Simulation summary

Li2HfN2 [P-3m1] by r²SCAN -> volume per atom 9.8 Å³/atom
orthorhombic LaRhPt intermetallic [Imma, #74] by r²SCAN -> formation energy from the elements -0.98 eV/atom
orthorhombic La4Cu3Ge (lanthanum copper germanide) [Pmm2, #25], +0.8% biaxial strain parallel to (001) by PET-MAD-S 1.6 (machine-learned potential) -> volume per atom 25.3 Å³/atom
BaCaHf2O6 [Imm2] by HSE (remark: doubtful: it includes the strain energy of another functional's geometry) -> formation energy from the elements -3.51 eV/atom
tetragonal ZrNbSn intermetallic [I4/mmm, #139], +2% biaxial strain parallel to (110) by HSE -> D(E) averaged from about 0.2 eV below to about 0.2 eV above EF 0.431 states/eV per atom, strain energy Es 16.97 meV per atom, mean biaxial stress (tension positive) 6.165 GPa
tetragonal TiRu2Ni intermetallic [P4/mmm, #123] by DFT-LDA -> D(E) averaged from about 0.2 eV below to about 0.2 eV above EF 0.993 states/eV per atom, average band velocity magnitude at EF 3.920 10⁵ m/s
LaNi3Rh2 [Cmmm] by SG4 -> volume per atom 15.0 Å³/atom
monoclinic HgZn3SSe3 [Cm, #8] by SevenNet-0 (machine-learned potential) -> formation energy from the elements -0.59 eV/atom
MgNiCuSn [F-43m] by r²SCAN -> lattice constant a 6.207 angstrom, crystallographic density Dx 7.367 g/cm^3, mean nearest-neighbor separation 2.688 angstrom
tetragonal Mg2ScAg intermetallic [P4mm, #99] by GGA-PBEsol -> formation energy from the elements -0.15 eV/atom
orthorhombic LaIr2B2N [Fmmm, #69] by HSE -> D(E) averaged from about 0.4 eV below to about 0.4 eV above EF 0.116 states/eV per atom
rhombohedral ZnCrF6 (zinc chromium fluoride) [R-3, #148], uniaxial [0001] strain of +1.2% by r²SCAN -> maximum atom-resolved spin moment 1.734 Bohr magnetons, strain energy Es 0.384 meV per atom, stress along the uniaxial loading direction (positive for tension) 0.867 GPa
RbScS2 [P63/mmc] by SCAN -> calculated lowest direct band-gap energy E_dir 2.954 eV
Ta3NbS8 [R-3m] by HSE06+D3(BJ) -> calculated Eg 0.00 eV
tetragonal Sn4S2SeTe [P4mm, #99] by SevenNet-0 (machine-learned potential) -> volume per atom 28.2 Å³/atom
MgZrN2 [I41/amd], -3% biaxial strain in the (001) plane by r²SCAN -> strain energy Es 31.74 meV per atom, mean biaxial stress (tension positive) -15.36 GPa